Simulation summary

When InGa3P3As [R3m] (on the lattice of InGa3P3Sb) is calculated with evGW0@r2SCAN, the calculated lowest direct band-gap energy E_dir is 0.916 eV.